* hydroxylated (0001) surface of wurtzite ZnO with 5.6 bridging OH groups per nm², O atom (bonded to H and C, and to Zn of the surface; accepting an H bond from O, donating an H bond to O) of intact adsorbed acetylacetone (enol), θ = 0.92 nm⁻²: r2SCAN ΔSCF on r2SCAN+rVV10 geometries (remark: not checked against measurements; the slab has an unscreened polarization field; at best metastable, as a reacted form is lower; a bond of the surface opens) ΔEB O 1s vs. gas-phase Hacac O bonded to H and C -3.16 eV, initial-state part of the O 1s shift (relative to O bonded to H and C in gaseous Hacac) -1.56 eV, final-state (screening) part of the O 1s shift (relative to O bonded to H and C in gaseous Hacac) -1.60 eV
* amorphous gallium-zinc oxide (5:1 Ga:Zn), O atom (neighbours Ga at 1.81 Å (which has 4 O), Ga at 1.93 Å (5 O), Zn at 1.97 Å (4 O); 2.85 Å from the defect) at an O vacancy (charge +2; the missing O was bonded to 2 Ga and 1 Zn; nearest metals Ga at 1.6 Å, Ga at 2.4 Å, Zn at 2.8 Å, Ga at 3.4 Å and Ga at 3.6 Å): LAK ΔSCF on r2SCAN geometries (remark: not checked against measurements; a learned potential made the glass; without the cell's charged background, about 0.2 eV higher per unit of positive charge) XPS chemical shift ΔEb of the O 1s level relative to its mean in the defect-free film -0.05 eV
* OH-terminated α-cristobalite SiO2(101) bearing 4.9 single Si–OH groups per square nanometer, O atom (in ClHOSb; bonded to H and Sb; accepting an H bond from O, donating an H bond to O) of the adsorbed product of the step O-SbCl2* + H2O → O-SbCl(OH)* + HCl (earlier: SbCl3 binds at O-H and loses Cl as HCl), θ = 0.61 nm⁻²: r2SCAN ΔSCF on r2SCAN+rVV10 geometries (remark: not checked against measurements; the product may have lower forms; less sure, as electrons probably drifted into a level that the hole pulls down) O 1s chemical shift referenced to the oxygen atom bonded to 2 H in the free H2O molecule -1.99 eV, final-state relaxation contribution to the O 1s chemical shift from oxygen bonded to 2 hydrogen atoms in the free H2O molecule -2.78 eV
* a-InGaZnO (In:Ga:Zn = 3:1:1), O atom (neighbours In at 2.04 Å (which has 6 O), In at 2.10 Å (5 O), In at 2.10 Å (6 O); 2.81 Å from the defect) at an O vacancy holding one H (charge +1; as H on metal; the missing O was bonded to 2 In, 1 Ga and 1 Zn; nearest metals Ga at 1.7 Å, In at 2.2 Å, In at 2.3 Å, Zn at 2.7 Å and Ga at 3.2 Å): r2SCAN ΔSCF (remark: not checked against measurements; a learned potential made the glass; includes a lasting rearrangement of the glass; without the cell's charged background, about 0.2 eV higher per unit of positive charge) XPS chemical shift ΔEb of the O 1s level relative to its mean in the defect-free film -0.67 eV
* 4H-SiC (P63mc), Si on C's site next to interstitial O, 4H polytype, charge -2, on the C site with 4 Si at 1.88 to 1.90 Å, atom: O with 4 Si at 1.74 to 2.21 Å, part of the defect: r2SCAN ΔSCF (remark: such values missed their lab check) O 1s XPS chemical shift vs. O on the C site (q = +2) -5.50 eV, initial-state contribution to the O 1s core-level shift relative to substitutional O on the C site in charge state +2 -6.02 eV, O 1s XPS shift due to final-state effects (referenced to oxygen substituting for carbon in the +2 charge state) 0.52 eV
* gaseous tetrafluorooxotungsten (WOF4), O atom (bonded to W), one molecule in free space: all-electron r2SCAN ΔSCF on r2SCAN+rVV10 geometries (remark: its lab check passed, but lacked some of these elements) O 1s chemical shift referenced to the oxygen atom bonded to 2 H in the free H2O molecule -0.24 eV
* a-Al2O3/a-In3GaZn2O8 stack, O atom (bonded to 1 Al at 1.87 Å, 1 Zn at 1.93 Å and 1 In at 2.11 Å; 2.1 Å from the defect's centre; 0.6 Å into the amorphous In3GaZn2O8 from the interface) at an In vacancy with added H (charge +1; spin moment 1 μB; 1.6 Å into the amorphous In3GaZn2O8 from the interface) in a stack: HSE06 ΔSCF (remark: atoms' shifts narrowly missed their lab check; one small model of the interface; the mean of any spin-split line; the passivant doesn't stay bonded at the defect) XPS binding-energy shift of O 1s from the same atom's defect-free value -0.29 eV
* a-InGaZnO (In:Ga:Zn = 2:1:2), O atom (neighbours Ga at 1.89 Å (which has 4 O), In at 2.09 Å (6 O), In at 2.25 Å (6 O); 2.84 Å from the defect) at an O vacancy holding one H (charge -1; as H on metal; the missing O was bonded to 3 In and 1 Zn; nearest metals In at 1.8 Å, In at 2.2 Å, Zn at 2.2 Å, In at 2.3 Å and Zn at 3.7 Å): HSE06 ΔSCF on r2SCAN geometries (remark: not checked against measurements; a learned potential made the glass; it may ionize in a larger cell; metals trap two of the electrons, and in HSE06 such forms are almost never as stable as charge +1; without the cell's charged background, about 0.2 eV higher per unit of positive charge) XPS chemical shift ΔEb of the O 1s level relative to its mean in the defect-free film -0.49 eV